Ta$_2$Se$_3$ (P2$_1$/m), under biaxial strain of -2% in the (010) plane | PET-OMat-S (machine-learned potential) | ΔE vs. the undeformed cell 7.878 meV atom⁻¹ | average in-plane stress (tensile positive) -3.248 GPa
VTiHf$_2$N (P4/mmm) | SevenNet-0 (machine-learned potential) (remark: without LO-TO splitting) | highest optical phonon frequency at Γ 432 1/cm
PdRuAl$_2$ (Fm$\bar{3}$m) | optB88-vdW | average DOS within approximately ±0.2 eV of the Fermi level 0.369 states/eV per atom
Al$_4$GaP$_5$ (I$\bar{4}$), under biaxial strain of +0.5% in the (110) plane | r²SCAN | lowest zone-center optical phonon frequency (negative if imaginary) 142.4 1/cm | ⟨ε$_∞$⟩ 7.714 | direction-averaged n(0) 2.777